Ta2AlTiO8 (P2) was studied in MACE-MPA-0 (machine-learned potential), where its G_Hill equals 77.01 GPa, its Young's modulus (Voigt–Reuss–Hill average) equals 203.5 GPa, its Hill-averaged Poisson ratio equals 0.321, its vL (polycrystal) equals 6.348 km/s, its aggregate shear-wave velocity VS equals 3.258 km/s and its θD^el equals 491.9 K.